tetragonal PbTiO₃(100)/Cu₂CdGeSe₄(001) interface | r2SCAN+rVV10 | work of separation: 0.82 J/m² | shortest distance across: 1.93 Å | interface dipole: -0.05 eV
PtTe(0001) on top of monoclinic HfO₂(10-1) | r2SCAN+rVV10 with HSE06 band edges (remark: this method failed a lab check: a barrier's change between two metals on one substrate) | electron barrier: 3.22 eV | hole barrier: 2.45 eV